When GeBiSbS4 in R3m (+1% biaxial strain in the (0001) plane) is calculated with revTPSS (remark: doubtful: the gap is so narrow that the bands may be inverted), the conduction-band effective mass is 0.75 mₑ.
When scandium indium oxide (ScInO3) in #161 (+1.5% biaxial strain parallel to (10-10), zero out-of-plane strain) is calculated with DFT (PBEsol), the conduction-band effective mass is 0.38 mₑ.